At the optB86b-vdW level, NiPt3 (R-3m, rhombohedral) shows a density of electronic states g(E) within roughly 0.4 eV on either side of the Fermi level of 1.476 states/eV per atom, a degree of spin polarisation around E_F of -25.02 % and a maximum spin magnetic moment on a single atom of 0.587 Bohr magnetons.